Simulation summary

Mn2Si3O8 [P-4]
functional: r2SCAN
V/N: 13.6 Å^3/atom

Ti2AsF [Cmcm]
functional: r²SCAN+rVV10
remark: the magnetic order is undecided
highest magnetic moment on any atom: 0.94 μ_B
J_s: 0.00 T
Fermi-level spin polarization magnitude: 0.00 %

Sn12Ge5 [Fd-3m], no spin
functional: r2SCAN
formation enthalpy: 0.07 eV atom⁻¹

Co2In2Si3 [P6_3/mmc]
functional: r2SCAN
net spin moment: 0.00 μB per atom

Ti6Cr6SnGe5 [P21/m]
functional: r2SCAN
V/N: 15.7 Å^3/atom

CaCd2Cl6 [Pnnm]
functional: r2SCAN
V/N: 25.9 Å^3/atom

Na4MgWO6 (011) surface [Fdd2]
functional: r²SCAN+rVV10
surface energy per unit area: 1.12 J m⁻²

Ca3TiOS4 [P4/mmm]
functional: r2SCAN
V/N: 19.1 Å^3/atom

Sc2CrMoN4 [P1]
functional: r2SCAN
net spin moment: 0.00 μB per atom

NiMo3Te3 [C2/m], double counting: fixed, bands: r2scan, kelvin: 600
functional: r²SCAN+DMFT at 600 K with a fixed double counting, paramagnetic
band gap of the paramagnetic state from DMFT: 0.0 eV
max. long-lived local moment m_z (DMFT, PM phase): 0.84 μ_B
largest instantaneous local magnetic moment along one axis from DMFT: 1.71 μ_B

ZnTa2N4 [P4_12_12]
functional: r2SCAN
V/N: 11.9 Å^3/atom

MnCu2 (116) surface [I4/mmm]
functional: r2SCAN
E_vac − E_F: 4.29 eV

Sn4C [P-3m1]
functional: r2SCAN
calculated density: 5.13 g cm⁻³
energy above the convex hull of competing phases: 46 meV atom⁻¹
cohesive energy E_c: 4.09 eV atom⁻¹
N(E_F): 0.06 per eV per atom

Mn2CrOsO6 [R3]
functional: r²SCAN+U
net spin moment: 1.00 μB per atom

SrSi6 (110) surface [Cmcm], another cut
functional: r2SCAN
surface energy per unit area: 0.77 J m⁻²

CdSiN2 [I-42d]
functional: the RPA on formation and cohesion (on r²SCAN's orbitals)
RPA formation energy: -0.66 eV atom⁻¹
cohesive energy E_coh from ACFDT-RPA: 4.41 eV atom⁻¹